| crystal | symmetry | method | average ε_∞ | directionally averaged long-wavelength refractive index | linear birefringence (e-ray index minus o-ray index) |
|---|---|---|---|---|---|
| Cs₄FrHBr₄ | I4/m, tetragonal | r2SCAN meta-GGA | 2.526 | 1.589 | 0.005 |